## Tl2SrO2 (space group R-3m)
r2SCAN+rVV10 results
volume: 20.5 Å³/atom